First-principles data

r2SCAN+U shifted to the HSE06 gap predicts that rhombohedral NiPdF6 (R-3) has a static refractive index n(0) of 1.93, a high-frequency dielectric constant of 3.73, a real refractive index (589 nm) of 2.03, a birefringence Δn at long wavelengths of 0.043, a Δn at 589 nm of 0.055 and an Abbe no. of 12.